## thallium tungstate (Tl2WO4) (space group I4/mmm)
r²SCAN results
calculated least direct gap: 0.65 eV

## Ti5N2(1 1 -1) (space group C2/c)
r²SCAN results
work function: 3.37 eV

## SrLaCoRuSi2 (space group P-4m2)
r²SCAN results
density: 5.38 g/cm³
cohesive energy: 4.96 eV/atom
states at Fermi level: 0.506 per eV per atom

## AlB2-type TiB2 (space group P6/mmm), (10-12) surface
GGA-PBEsol results
surface energy: 4.09 J/m2

## Ta2Nb4AuIn (space group Pmma)
r²SCAN results
volume: 18.4 Å³/atom

## rock-salt scandium monosulfide
r²SCAN results
density: 3.62 g/cm³
energy above competing phases: 16 meV/atom
cohesive energy: 5.60 eV/atom
states at Fermi level: 0.51 per eV per atom
experiment: density 3.66 g/cm³ (x-ray)

## KNbTe2(0 0 1) (space group Cm)
r2SCAN+rVV10 results
remark: may be polar
surface energy: 0.53 J/m2

## MnPt2O6 (space group Pnnm)
r2SCAN+U results
shear modulus: 108 GPa
Young's modulus: 279 GPa

## Ta3Ru4Cd2 (space group I4/mmm)
r²SCAN results
formation energy: -0.32 eV/atom

## Ca3Al2As2Se2 (space group R-3m)
r2SCAN+rVV10 results
volume: 24.2 Å³/atom

## Ag3Mg2AsO6 (space group C2/m)
r²SCAN results
formation energy: -1.55 eV/atom

## CaNiAl2(0 1 0) (space group Cmcm), nonmagnetic calculation
r²SCAN results
work function: 2.36 eV

## BaSrO2 (space group R-3m), (10-14) surface
r2SCAN+rVV10 results
ionization energy: 3.54 eV

## Ba2RhPdB2N2 (space group P-4m2)
r²SCAN results
calculated band gap: 0.00 eV

## Hf6BiTe (space group P4/mmm)
r²SCAN results
formation energy: -0.21 eV/atom

## Ni3CoTe8(02-21) (space group R-3m), nonmagnetic calculation
r²SCAN results
surface energy: 0.43 J/m2